Simulation summary

crystal	case	method	remark	net Ru gain per ALD cycle at a substrate temperature of 300 °C [atoms/nm²]
thermal (plasma-free) ALD of Ru on Ru(0001), Ru(chd)(CO)3 + CH3CH(CH3)OH chemistry	doses: 10 Pa for 2 s then 100 Pa for 10 s, with 5 s purges, chd: 1,3-cyclohexadiene	a mean-field microkinetic model on r²SCAN+rVV10//rev-vdW-DF2 (worse than guessing on published processes)	this model missed its lab check; the model has no sink for the precursor's carbon, so any that stays limits growth; unlimited, CVD-like growth from an endless supply of gas, with solid C favoured; not yet steady	92